CaTiO3/CaHfO3 superlattice (perovskite structure, (111) orientation), P21/c structure, 3/1 cation layers per period, no external stress, a ≤ b ≤ c in pseudocubic notation | PBEsol on r2SCAN+rVV10 geometries (remark: not checked against measurements) | mean Born effective charge of Ca along a 2.40 e | mean Born effective charge of Ca along b 2.45 e | mean Born effective charge of Ca along c 2.45 e | mean Born effective charge of Ti along a 6.69 e | mean Born effective charge of Ti along b 6.62 e | mean Born effective charge of Ti along c 6.62 e
intermediate in the aqueous cleavage of the Si-O bond of Si(OH)3-OC(O)CH3 (a cluster model of deposited SiO2) by OH⁻, 3 further explicit waters, etchant at 1 mol/L, associative path; at this point: adduct | B3LYP-D4/C-PCM | Si-O distance (bond to the leaving group) 1.964 Å
Li-Y co-doped wurtzite ZnO with 8.33% Li and 8.33% Y on the cation sites, zero stress, one Zn40Li4Y4O48 special quasirandom structure (SQS), single-domain | r2SCAN+rVV10 | clamped-ion piezoelectric constant e33 -0.58 C/m² | internal-strain part of the piezoelectric constant e33 2.27 C/m² | clamped-ion elastic constant C33 280 GPa
hafnium- and carbon-doped cubic rocksalt AlN (2.08% of cation sites and 2.08% of anion sites, respectively), no applied stress, one SQS realization with cell contents Al47HfCN47 | HSE06 on r2SCAN+rVV10 geometries (remark: this method missed its lab check) | calculated band gap (counting any defect levels) 4.80 eV
amorphous In-Ga-Zn oxide (In:Ga:Zn = 2:3:1), In atom (bonded to 5 O; 2.89 Å from the defect) at an O vacancy (charge +2; the missing O was bonded to 2 In, 1 Ga and 1 Zn; nearest metals In at 2.3 Å, Zn at 2.3 Å, In at 2.9 Å, Ga at 2.9 Å and Ga at 3.4 Å) | LAK on r2SCAN geometries (remark: such values missed their lab check, which had only other elements; a learned potential made the glass) | quadrupole coupling C_Q of ¹¹⁵In 188 MHz
zinc monoselenide, substitutional rhodium on the zinc site | DD-RSH-CAM | highest stable charge 1 e | lowest stable charge -1 e
gold dialuminide (space group No. 225), substitutional rhodium on the aluminum site | r2SCAN (remark: not checked against measurements) | solution energy (against bulk Rh and bulk Al) 1.15 eV
F-43m CdTe containing 4.5×10²⁰ cm⁻³ of Br_Te defects (3.12% of Te sites), regular array of uncharged dopant atoms, r2SCAN+rVV10-optimized cell of the undoped host, spin-orbit effects omitted | HSE06 on r2SCAN geometries (remark: this method missed its lab check; the sampled k-points may miss some valleys) | optical effective mass of the electrons 0.352 m_e | unscreened plasma energy 1.33 eV
cubic yttrium(III) oxide (space group No. 206), nickel in an interstitial position | DD-RSH-CAM | distance from the Ni atom to its nearest neighbour, O (charge -2) 1.84 Å | distance from the Ni atom to its nearest neighbour, O (charge -3) 1.85 Å
amorphous oxide with a metal composition of In:Ga:Zn = 1:4:1, O atom (bonded to 3 Ga and 1 Zn at 1.86 to 2.26 Å), quenched structure 3, no defects | r2SCAN (remark: such values missed their lab check; a learned potential made the glass) | quadrupole coupling C_Q of ¹⁷O 3.40 MHz | field-gradient asymmetry η 0.52
dissociation of adsorbed CH3CHC to adsorbed CH2CHC and H on Sc/Si-terminated ScSi(010) (unit cell with c < a < b) | rev-vdW-DF2 (remark: this method missed its lab check) | activation barrier from the adsorbed reactant 0.87 eV
Ge/Ce co-doped tetragonal Hf0.5Zr0.5O2 (P42/nmc) with 6.25% Ge and 6.25% Ce on the cation sites, no applied stress, one SQS realization with cell contents Hf14Zr14Ge2Ce2O64 | HSE06 on r2SCAN+rVV10 geometries (remark: not checked against measurements) | highest filled level relative to the polar Pca21 phase's (aligned at the anions) -0.09 eV | lowest empty level relative to the polar Pca21 phase's (aligned at the anions) -0.03 eV
anatase (titanium(IV) oxide), substitutional chromium on the titanium site, M_tot = 1 μ_B at q = +1, M_tot = 2 μ_B at q = 0 | HSE06 | mass-weighted displacement ΔQ between the charge states (+1/0) 2.75 amu^½ Å | largest displacement of an atom between the charge states (+1/0) 0.25 Å
HCOOH(ads) on Ru(0001) at a preadsorbed 1,5-COD coverage of 1.3 nm⁻², 1.59 nm² cell, cod: 1,5-cyclooctadiene | rev-vdW-DF2 | shortest bond from adsorbate O to surface Ru 2.19 Å | longest O-C bond length within the adsorbate 1.31 Å | C-H bond length within the adsorbate 1.10 Å | O-H bond length within the adsorbate 1.04 Å
free-standing wurtzite (P6_3mc) ZnO(0001) slab with 7 cation layers, 2×2 cell, with 2 × (OH⁻ added on the positive face and H⁺ added on the negative face), doped with 1 In for Zn and 1 N for O per 36 Å² cell, dopants in the middle layers | r2SCAN+rVV10 (remark: not checked against measurements; sensitive to the arrangement of H; the k-mesh can miss a band edge) | ionisation energy (polarization's positive face) 3.63 eV | ionisation energy (polarization's negative face) 4.49 eV | electron affinity (polarization's positive face) 2.85 eV | electron affinity (polarization's negative face) 3.71 eV | calculated band gap (counting any surface states) 0.78 eV
transition state of the gas-phase oxidative addition TaHCp2 + Si2H6 → TaH(SiH3)2Cp2, singlet pathway | ωB97X-D3(BJ) (remark: spin-contaminated) | Si-Si distance (breaking bond) 2.37 Å | Si-Si Mayer bond order (breaking bond) 0.90 | Ta-Si distance (shorter forming bond) 3.50 Å | Ta-Si Mayer bond order (shorter forming bond) 0.13 | Ta-Si distance (longer forming bond) 3.52 Å | Ta-Si Mayer bond order (longer forming bond) 0.11